Computed values

At the DFT-PBEsol level, nitrogen-site carbon (next to 1 Hf and 5 Ti) in Hf1 N4 Ti3 (No. 139) (1 in 16) shows an electronic DOS in a window of about ±0.4 eV centered on the Fermi energy of 0.399 states/eV per atom.
At the DFT-r2SCAN level, the (100) surface of BaIrCu (C2/m) (10.6 Å film) shows an electron work function of 2.44 eV.
According to DFT-HSE06, antimony-site silicon in Al1 Ga1 Sb2 (No. 21) (1 in 16) has an electronic DOS in a window of about ±0.4 eV centered on the Fermi energy of 0.302 states/eV per atom.
According to HSE12, neutral antisite silver on the magnesium sublattice (12-fold site) in Ag4 Ba1 Mg6 (No. 187) (33-atom cell) has an electronic DOS in a window of about ±0.4 eV centered on the Fermi energy of 0.446 states/eV per atom.
At the r2SCAN+D3(BJ) level, the (100) surface of Ta4Ru (I4/m) (10.8 Å film) shows an electronic DOS in a window of about ±0.2 eV centered on the Fermi energy of 0.658 states/eV per atom.
According to r2SCAN+D3(BJ)+SOC, neutral interstitial nitrogen in Pt4 Ta1 (No. 12) (30-atom cell) has an electronic DOS in a window of about ±0.4 eV centered on the Fermi energy of 0.753 states/eV per atom.
At the SevenNet-l3i5 (machine-learned potential) level, Nb1 Ta1 W2 (No. 216) shows a bulk modulus K of 243 GPa.
According to DFT-r2SCAN, Cu substituting for Ni (site 3 of 3) in MnFe4Pt2Ni3 (P4mm) (16.7% Cu) has an a of 2.685 Å, a c of 17.51 Å, an average distance from the dopant site to its 12 nearest neighbors of 2.586 Å and a change in average atomic volume of 0.356 %.
According to DFT-r2SCAN, a neutral vacancy on the hafnium sublattice in Hf4 Ni1 Si1 (No. 97) (24-atom cell, from the pure elements) has an energy of formation of 3.30 eV.
At the DFT-r2SCAN level, Pt3 Rh1 Ru4 (110) (No. 99) (7.6 Å film) shows a surface energy γ of 2.73 J/m2.
At the DFT-r2SCAN level, Ba3 La2 O9 Y2 (No. 146) shows a hole eff. mass (directional harmonic avg.) of 1.368 mₑ and a ΔH_mix relative to Ba₃Y₄O₉ (R3) and Ba₃La₄O₉ (R3) of -5.739 meV/atom.
At the DFT-r2SCAN level, Cl substituting for S (site 2 of 3) in Bi3PS3 (P21/m) (1 in 12) shows an a of 8.039 Å, a cell parameter along the b axis of 4.166 Å, a c of 11.51 Å, an average distance from the dopant site to its 3 nearest neighbors of 2.960 Å and a change in average atomic volume of -1.062 %.
According to DFT-HSE06, a neutral vacancy on the arsenic sublattice in As2 Ba5 (No. 2) (28-atom cell) has an electronic DOS in a window of about ±0.4 eV centered on the Fermi energy of 0.797 states/eV per atom.
According to optB88-vdW, the (100) surface of Pt2AgGa2 (P4/mbm) (11.1 Å film) has an electron work function of 5.12 eV.
According to TM, Cd4 Hg1 S3 Se2 (No. 44) has an electron effective mass m* of 0.08 mₑ.
According to DFT-HSE06, Ba1 H1 Mg1 P1 (No. 156) has a mean atomic volume of 21.1 Å^3/atom.
At the SevenNet-0 (machine-learned potential) level, Al2 Mo3 Ti3 (10-10) (No. 155) (4.1 Å film) shows a surface energy γ of 2.11 J/m2.
According to DFT-r2SCAN, La1 Mg1 Pt1 (100) (No. 129) (10.5 Å film) has an electronic DOS in a window of about ±0.2 eV centered on the Fermi energy of 0.666 states/eV per atom.
At the r2SCAN+SOC level, a neutral vacancy on the yttrium sublattice (next to 2 Bi, 3 Ga and 10 Y) in Bi3 Ga3 Y10 (No. 189) (32-atom cell, from the pure elements) (remark: doubtful: it includes the strain energy of another functional's geometry) shows an energy of formation of 3.29 eV.
According to optPBE-vdW, a neutral vacancy on the lanthanum sublattice in In10 La2 Ni1 (No. 139) (26-atom cell, from the pure elements) (remark: doubtful: it includes the strain energy of another functional's geometry) has an energy of formation of 1.87 eV.
At the DFT-r2SCAN level, Ni1 O3 Pt1 (11-20) (No. 148) (10.3 Å film) (remark: not the ground state) shows an average nearest-neighbour interatomic distance of 1.952 Å, a vertical distance between the film's topmost and bottommost nuclei of 9.568 Å and a minimum interatomic distance of 1.816 Å.
According to BEEF-vdW, Sc4CSeS2 (I4/mmm) (remark: doubtful: the cell and its end members may not have kept one structure) has a ΔH_mix relative to Sc₄CS₃ (I4/mmm) and Sc₄CSe₃ (I4/mmm) of 5.443 meV/atom.
According to r2SCAN+SOC, indium-site cadmium in In1 La1 Ni1 (No. 157) (1 in 9) (remark: doubtful: it includes the strain energy of another functional's geometry) has a substitution energy of 0.55 eV.
At the MACE-MPA-0 (machine-learned potential) level, Ti3Ru2Sn3 (P-62m) shows a modulus of rigidity (Hill average) of 51.73 GPa, a VRH Young's modulus of 136.5 GPa, an elastic tensor component C11 of 214.2 GPa, an elastic tensor component C12 of 129.0 GPa, an elastic tensor component C13 of 63.63 GPa and an elastic tensor component C33 of 203.1 GPa.